## reaction Ir(CH2CHCHCH2)(Cp)* → Ir(Cp)* + CH2CHCHCH2* on Ir(211) precovered with 1.6 (Cp) per nm², surface cell area 1.82 nm²
rev-vdW-DF2 results
remark: the barrier may be too high, as the path starts above the reactants' lowest state
Ir-C bond length in the transition state (breaking bond): 2.57 Å
transition-state imaginary-mode wavenumber with immobile slab atoms, sign dropped: 99 cm^-1
Q$_{ads}$^TS (Bader, net): 0.02 e
zero-point energy contribution to the forward activation barrier: -0.02 eV